With r2SCAN+rVV10, we obtain for In7GaSb8 (space group F-43m) a shear modulus of 23 GPa and a Young's modulus of 60 GPa. Calculations on arsenopyrite-type cobalt diantimonide with r2SCAN yield a shear modulus of 73 GPa and a Young's modulus of 179 GPa. Calculations on tetragonal Zn<sub>4</sub>Ag<sub>5</sub>Mg (space group P4/mmm) with r2SCAN yield a shear modulus of 30 GPa and a Young's modulus of 81 GPa. With r2SCAN, we obtain for tetragonal Al<sub>3</sub>BeIr<sub>4</sub> (space group P4/mmm) a shear modulus of 142 GPa and a Young's modulus of 360 GPa. With r2SCAN+rVV10, we obtain for monoclinic N<sub>6</sub>S<sub>5</sub> (pentasulfur hexanitride) (space group C2/c) a shear modulus of 9 GPa and a Young's modulus of 22 GPa. With r2SCAN, we obtain for triclinic Hg<sub>8</sub>CoAs<sub>7</sub>P<sub>8</sub> (space group P1) a shear modulus of 12 GPa and a Young's modulus of 32 GPa. With r2SCAN, we obtain for orthorhombic KNb<sub>3</sub>O<sub>8</sub> (potassium triniobate) (space group Cmcm) a shear modulus of 26 GPa and a Young's modulus of 68 GPa. With r2SCAN, we obtain for triclinic RbC<sub>4</sub>O<sub>4</sub>N<sub>3</sub>H<sub>2</sub> (space group P-1) a shear modulus of 9 GPa and a Young's modulus of 23 GPa. Calculations on tetragonal CdCe<sub>2</sub>Sb<sub>4</sub> (space group P-4m2) with r2SCAN+rVV10 yield a shear modulus of 35 GPa and a Young's modulus of 88 GPa. With r2SCAN, we obtain for Tb5GeTe5 (space group C2/m) a shear modulus of 35 GPa and a Young's modulus of 86 GPa. Calculations on Nd2BiO (space group P4/nmm) with r2SCAN yield a shear modulus of 36 GPa and a Young's modulus of 94 GPa. Calculations on Ca16Mg7ReBi16 (space group P1) with r2SCAN+rVV10 yield a shear modulus of 21 GPa and a Young's modulus of 51 GPa. Calculations on orthorhombic Ag<sub>3</sub>PTe<sub>4</sub> (space group Pmn2<sub>1</sub>) with r2SCAN yield a shear modulus of 13 GPa and a Young's modulus of 36 GPa. Calculations on Hf3Nb2B6 (space group Cmmm) with r2SCAN yield a shear modulus of 202 GPa and a Young's modulus of 472 GPa. With r2SCAN+rVV10, we obtain for tetragonal ZnMgSi<sub>2</sub>As<sub>4</sub> (space group I-4) a shear modulus of 38 GPa and a Young's modulus of 98 GPa. Calculations on cavoite (V<sub>3</sub>CaO<sub>7</sub>) with r2SCAN+U yield a shear modulus of 39 GPa and a Young's modulus of 96 GPa.